reaction Ru(chd)(CO)3* → Ru(CO)3* + chd* on Ru(0001) precovered with 7.5 O per nm², 1.59 nm² cell, chd: 1,3-cyclohexadiene / RPBE//rev-vdW-DF2 (remark: only an estimate, as no saddle converged) / activation barrier from the adsorbed reactant 1.57 eV / energy of the transition state relative to the gas-phase reactant 1.52 eV
the reaction CH3CH2CH2* → CH3CH2CH* + H* on Mo(321) / rev-vdW-DF2 (remark: this method missed its lab check) / activation barrier from the adsorbed reactant 0.66 eV